DFT results

At the PBE level, the (101) face of Mn2BaP2 (space group I4/mmm) (d_slab = 7.2 Å) shows a net magnetization of 0.88 μB/atom.

At the r2SCAN+rVV10 level, Pd2Co5 (space group C2/m) shows a net magnetization of 1.43 μB/atom.